Crystal & Space group & System & Theory & Calculated electronic band gap [eV] \\
\hline
Ge₂Si & #156 & ε_biax = +4.5% in the (0001) plane & LDA & 0.0 \\